RPBE on rescaled rev-vdW-DF2 geometries predicts that zirconium replacing one aluminum atom in the outermost layer of the (110) surface of IrAl terminated by aluminum and iridium (remark: the same calculation in rev-vdW-DF2 missed its lab check on pure metals) has a substitution energy of Zr for Al relative to bulk Zr and bulk Al of -0.36 eV and an energy of the impurity at this site relative to the same kind of site 4.4 Å deep (negative means more stable here) of -1.02 eV. r2SCAN+rVV10 predicts that bulk P4mm KNbO<sub>3</sub> (free of mechanical stress) (remark: not checked against measurements) has a spontaneous polarization normal to (001) of 37.8 μC/cm². HSE06 hybrid DFT predicts that Hf_i near the m-HfO<sub>2</sub>(001)/a-SiO<sub>2</sub> interface (within amorphous SiO<sub>2</sub>, 1.1 Å off interface 2, attached to 5 O in charge state q = +4, to 6 O in charge state q = -2) (remark: one site in one model; the defect moves or rebonds away from this site) has a spin-only total magnetic moment of the supercell, charge state +2 of 0.00 μB, a d(Hf–O), shortest bond of the Hf atom, q = +2 of 1.96 Å and an IAO-based partial atomic charge on Hf at total charge +2 of 1.61 e. HSE06-D3(BJ)//r2SCAN+rVV10 predicts that the reaction [C2H5S]* + Hf(NMe2)4 → NMe2* + [C2H5S]Hf(NMe2)3 (Hf(NMe2)4 = tetrakis(dimethylamido)hafnium) at a full inhibitor layer of ethanethiol (bound by EtSH + OH* → C2H5S* + H2O; 3.3 per nm²), less one molecule per cell, on a-HfO<sub>2</sub> with a surface OH coverage of 6.7 per nm² (1.19 nm² surface unit cell) (remark: not checked against measurements; in the adsorbed product the ligand only bridges to the surface; one patch of a glass that a learned potential made) has a reaction energy with the products still adsorbed, referenced to the separated reactants of -1.13 eV. r2SCAN ΔSCF on r2SCAN+rVV10 geometries gives a surface Ru atom (bonded to O and 9 Ru, and to C of the adsorbate; 1.1 Å below the adsorbate-free surface's top heavy atom; one of 2 alike) beside reacted RuCpEt(CO)2 (split into C7H5O2Ru (on Ru) and C2H5 (on Ru)) on Ru(0001), with a quarter layer of O in hcp hollows (2×2) (coverage 0.99 per nm²) (remark: its lab check passed, but had no case like this; other products may be lower) an E<sub>B</sub>(Ru 3d5/2) (E<sub>F</sub> = 0, calibrated to one experimental line) of 280.21 eV, a Ru 3d5/2 core-level shift with respect to the substrate line of 0.21 eV, a Ru 3d5/2 BE shift from the substrate line (initial-state part only) of 0.20 eV and a Ru 3d5/2 XPS shift due to final-state effects, measured from the substrate's own peak of 0.01 eV. rev-vdW-DF2 predicts that the reaction Mo((CH3)3CN)2(N(CH3)2)* → Mo((CH3)3CN)(N(CH3)2)* + (CH3)3CN* on Mo(110) (remark: this method puts whole depositions too far uphill) has a reaction energy for separately adsorbed reactants and products of -1.03 eV. r2SCAN+rVV10 gives a C atom (bonded to 3 H and Al; one of 2 alike) of intact adsorbed AlHMe2 on α-cristobalite SiO<sub>2</sub>(101) slab with single (Q3) silanols at a coverage of 4.9 nm⁻² (adsorption density 0.61 nm⁻²) a minimum C–H bond length of 1.09 Å, a longest C-H bond distance of 1.10 Å, a r(C-Al) of 1.96 Å and a height relative to the topmost heavy atom of the surface before adsorption of 1.4 Å. r2SCAN+rVV10 predicts that the reaction [C4H10N]H* + HfCp(NMe2)3 → [C4H10N]Hf(C5H5)(NMe2)2* + HNMe2 (HfCp(NMe2)3 = (cyclopentadienyl)tris(dimethylamido)hafnium) at a full inhibitor layer of butylamine (bound by BuNH2 → C4H11N*; 1.7 per nm²), less one molecule per cell, on amorphous Si<sub>3</sub>N<sub>4</sub> with 4.3 NH<sub>2</sub> and 4.3 NH per 100 Å² of surface (1.16 nm² surface unit cell) (remark: one patch of a glass that a learned potential made; the slab has a lower form) has a Bader charge on the reacting H atom in the transition state of 0.49 e and a Bader charge on the reacting Hf atom in the transition state of 2.33 e. HSE06 hybrid DFT predicts that Sn on Ga's site with added F near the interface of amorphous SiO2 on amorphous InGaZnO4 (model 2) (3.9 Å into the amorphous InGaZnO4 from interface 1) (remark: one site in one model) has a spin-only total magnetic moment of the supercell, charge state 0 of 0.00 μB. DFT (PBEsol) gives TiO<sub>2</sub> in the rutile structure with Ti partially replaced by Pb and Ta (1 and 2, respectively, in 8 formula units) (space group Cm, lowest-energy configuration sampled, fully relaxed at zero pressure, a ≤ b in the parent rutile frame) (remark: the same calculation in r2SCAN+rVV10 missed its lab check; the cell is polar, so this may be a frozen ferroelectric's response; undoped rutile TiO2 comes out much too soft) a wavenumber of the soft transverse optical phonon polarised along a of 191 cm⁻¹, a frequency of the soft mode polarized along b of 191 cm⁻¹, a soft-mode frequency along the c axis of 169 cm⁻¹, a soft-mode dielectric strength normalised to the sum over all polar phonons (E ∥ a) of 0.18, a Δε<sub>soft</sub>/ε<sub>ion</sub> along b of 0.18 and a Δε<sub>soft</sub>/ε<sub>ion</sub> along c of 0.23. rev-vdW-DF2 gives H transfer from HCOOH* to Me-amd* to form HMe-amd* and HCOO* on Rh(111) (HMe-amd: N,N'-dimethylacetamidine, Me-amd: N,N'-dimethylacetamidinate) a breaking O-H bond distance at the TS of 1.17 Å, a TS N···H distance (bond formation) of 1.37 Å, a ν‡ (magnitude of the imaginary frequency, fixed slab) of 750 cm⁻¹, a q<sub>ads</sub>(TS), net Bader charge of -0.38 e and a ZPE correction to the forward barrier of -0.07 eV. r2SCAN meta-GGA gives a water molecule taken up intact or as two OH groups by an amorphous oxide of indium, gallium and zinc in the atomic ratio 10:1:1 (remark: a learned potential made the glass; not checked against measurements, and a related check on crystals missed) a standard deviation over sites beside voids of the energy as two hydroxyls less that as the whole molecule of 0.36 eV. scalar-relativistic CCSD(T) predicts that a neutral Cs atom interacting with a neutral Os atom in vacuum (head-on approach along the lowest potential curve found, at the stated c.m. energy) (remark: not checked against measurements) has a distance of closest approach at 1000 eV of 0.767 Å and a distance of closest approach at 3000 eV of 0.564 Å. HSE06 hybrid DFT gives a complex of hydrogen at an interstitial site and an oxygen vacancy defect (H<sub>i</sub>–v<sub>O</sub>) in ZnO (zinc(II) oxide) (total spin moment of 0 μB in the +3 charge state and 1 μB in the +2 charge state, with a metastable structure in the +2 charge state) (remark: one charge is never the lowest (negative U); the pair isn't bound at some charges; from an extrapolated curve; such values missed their lab check) an E<sub>rel</sub> (q = +2, from the q = +3 geometry) of 0.90 eV and a dimensionless Huang–Rhys coupling constant S for the defect relaxing in charge state +2 from its charge +3 geometry of 50. r2SCAN meta-GGA predicts that barium-doped ZrO<sub>2</sub> in the polar Pca2_1 phase, Ba on 3.12% of cation sites with compensating V_O on 1.56% of O sites ((111) epitaxial film, biaxial strain of -2%, alloy modelled by one Zr<sub>31</sub>BaO<sub>63</sub> SQS, spatially uniform switching by oxygen transit through the metal planes, via Pbcm) (remark: the same calculation in r2SCAN+rVV10 missed its lab check; real films switch at far lower fields) has an intrinsic coercive field from the maximum slope of the switching path, forward of 14.1 MV/cm and an intrinsic E<sub>c</sub> from the steepest slope of the path (backward) of 16.1 MV/cm. PBEsol ΔSCF on r2SCAN+rVV10 geometries gives an N atom (bonded to 3 C, and to Ir of the surface) of intact adsorbed NMe3 on pristine Ir(111) (adsorption density 0.98 nm⁻²) (remark: not checked against measurements) a core-level N 1s binding-energy shift (relative to N bonded to 3 C in gaseous NMe3, after adding the adsorbate-free surface's work function) of 0.86 eV. r2SCAN+rVV10 predicts that tetrakis(ethylmethylamido)hafnium adsorbed on a full inhibitor layer of (dimethylamino)trimethylsilane (bound by SiMe3(NMe2) → SiC5H14N* + ½ H2; 2.0 per nm²), less one molecule per cell, on bare W(110) surface (1.48 nm² surface unit cell) (remark: not checked against measurements) has an energy of molecular adsorption, with negative values meaning bound of -2.15 eV. rev-vdW-DF2 gives the Co/Si-terminated CoSi(100) slab with Ti substituted for one of its top-layer Si atoms (remark: this method missed its lab check on pure metals) an energy of the impurity at this site relative to the same kind of site 4.4 Å deep (negative means more stable here) of 0.03 eV. r2SCAN meta-GGA gives an O atom (bonded to 1 Ga and 3 Zn; 3.31 Å from the defect) at an O vacancy holding one H (charge -1; as H on metal; the missing O was bonded to 2 Ga and 1 Zn; nearest metals Zn at 1.4 Å, Ga at 1.4 Å, Ga at 2.0 Å, Zn at 3.4 Å and Zn at 3.7 Å) in melt-quenched amorphous InGaZnO<sub>4</sub> (quench rate 3 K/ps) (remark: such values missed their lab check; a learned potential made the glass; it may ionize in a larger cell; metals trap two of the electrons, and in HSE06 such forms are almost never as stable as charge +1) a C_Q(¹⁷O) of -2.78 MHz and an EFG tensor asymmetry of 0.52. CCSD(T)//ωB97X-D3(BJ) gives the ionizing electron–CF3OCHF2 collision producing CHF2O + CF3⁺ + 2e in the gas phase (parent molecule: difluoromethyl trifluoromethyl ether) a 0 K thermochemical threshold energy of 13.54 eV. ωB97M-V/C-PCM//B3LYP-D4 predicts that the aqueous cleavage of the Sn-O bond of Sn(OH)3-OSn(OH)2CH3 (a cluster model of a tin-oxo resist) by H2O2 (keeping its O-O bond) (3 further explicit waters, etchant at 1 mol/L, a path on which the metal first binds the new group) (remark: this method missed its lab check; rough, as its top isn't a saddle; the metal has fewer neighbors than in many solids, so may react far more easily than its film; the metal may hold too few waters; ωB97M-V's barriers on metals are below measured ones; forms with a further bridge, which can be much lower, were left out) has a ΔG‡ at 25 °C (maximum rise in G from the reactants or any prior minimum) of 69.2 kJ/mol and a common logarithm of the transition-state theory (TST) rate per bond per second in 1 molar etchant at 25 °C of 0.7. PBE0-D3(BJ) predicts that the gas-phase reaction Al(CH3)2I → Al(CH2)I + CH4 (remark: not checked against measurements) has a reaction enthalpy Δ<sub>r</sub>H at T = 298 K of 286.6 kJ/mol and a molar reaction entropy at 298 K, 1 bar of 127 J/(mol K). PBE0-D3(BJ)//ωB97X-D3(BJ) predicts that gaseous MnCl(CO)3 (name: tricarbonylchloromanganese) (remark: not checked against measurements; the double hybrid and the other functionals disagree) has an ionisation energy (vertical) of 9.30 eV and an E(neutral) − E(anion) at the anion's equilibrium geometry of 2.47 eV. rev-vdW-DF2 on r2SCAN+rVV10 geometries predicts that the reaction Si-O + H2O → Si-OH + H-O of one molecule with one Si-O bond in amorphous Zn2SiO4 (at one 1.62 Å bond picked as typical, with the attacked Si bonded to 4 O, and the leaving O to 1 Si and 2 Zn at angles of 120° and 141° to the bond) (remark: barely checked against measurements; a learned potential made the glass; other bonds change too; probably about 0.2 eV too low, to judge by coupled cluster on molecules; the search is unsure in glasses with a metal; the highest of 2 saddles; the attacked bond doesn't fully break) has a relative TS energy ΔE<sub>TS</sub> (w.r.t. the gas-phase reactant and guest-free glass) of 0.95 eV. r2SCAN+rVV10 gives one Au atom on a substrate-free 1H-WS<sub>2</sub> single layer with an isolated S vacancy in the upper atomic plane of S (remark: this method missed its lab check) a depth of the deepest binding site below the free-atom energy (positive if bound) of 2.97 eV, a transition-state energy for penetration relative to the free atom of 3.67 eV, a ΔE at the most stable site vs. bulk Au of 0.84 eV, a ΔE<sub>TS</sub> for passing through the sheet (ref. bulk Au) of 7.49 eV, an energy at the most stable site relative to an adatom on the pristine sheet of -2.01 eV and a saddle-point energy for permeation through the sheet, relative to an adatom on the pristine sheet of 4.64 eV. B2GP-PLYP-D3(BJ)//ωB97X-D3(BJ) predicts that gaseous ZnBrI (name: bromoiodozinc) (remark: not checked against measurements; probably a little low, as the bonds to iodine come out too short) has a vertical electron affinity (VEA) of 0.38 eV and an E(neutral) − E(anion) at the anion's equilibrium geometry of 2.29 eV. rev-vdW-DF2//r2SCAN+rVV10 gives the etch step *Ti + *OH + HBr(g) → *Ti-Br + H2O(g) (HBr turning OH into H2O; once the site has reacted with 1 HBr) on bare anatase TiO2(101) (1.16 nm² cell) (remark: not checked against measurements) a binding energy of the reactant to the surface (negative if bound) of -0.68 eV, an E(separated products) − E(separated reactants) of 0.05 eV, a reaction energy before product desorption (relative to isolated reactants) of -0.62 eV and a desorption energy E<sub>des</sub> of the volatile product of 0.66 eV. scalar-relativistic CCSD(T) predicts that an isolated pair of neutral Co and Cu atoms (lowest electronic state found, head-on collision, by centre-of-mass energy) (remark: not checked against measurements) has a distance of closest approach at 1 eV of 1.741 Å, a distance of closest approach at 3 eV of 1.625 Å, a distance of closest approach at 30 eV of 1.198 Å, a distance of closest approach at 1000 eV of 0.527 Å and a distance of closest approach at 3000 eV of 0.3772 Å. HSE06 on r2SCAN geometries predicts that an In atom (bonded to 6 O at 2.00 to 2.41 Å) in amorphous mixed oxide of indium, gallium and zinc in the atomic proportions 3:2:1 (melt-quench model no. 1, without defects) (remark: such values missed their lab check, which had only other elements; a learned potential made the glass; the sign means little, as η is near 1) has a ¹¹⁵In NQCC (C_Q) of 169 MHz. RPBE ΔSCF on r2SCAN+rVV10 geometries gives a C atom (bonded to 3 H and C) of intact adsorbed Pt(MeCp)Me3 on pristine RuAl (110) facet (adsorption density 1.00 nm⁻²) (remark: not checked against measurements; partly dissociated, with a bond stretched by over 18%; at best metastable, as a reacted form is lower) a core-level C 1s binding-energy shift (relative to C bonded to 3 H and C in gaseous Pt(MeCp)Me3, after adding the adsorbate-free surface's work function) of -1.46 eV. transition-state theory on ωB97M-V//r2SCAN+rVV10 predicts that butanethiol adsorbed on H-passivated Si(100)-2×1 with each dimer atom bonded to one H (10 Pa gas pressure, 1.18 nm² cell) (remark: not checked against measurements) has a log10 of the fractional coverage of physisorbed or chemisorbed intact molecules in equilibrium with the gas at 250 °C, not counting reactions of -8.7. DD-r2SCAN gives substitutional ruthenium (RuGe) in Ge (germanium) (spin state with total moment 0 μB for defect charge 0 and 1 μB for defect charge -1) (remark: one charge would lose its carrier to a band; such barriers missed their lab check, and real ones can be far lower) a classical barrier to electron trapping by the defect in charge state 0, from configuration-coordinate curves of 0.02 eV.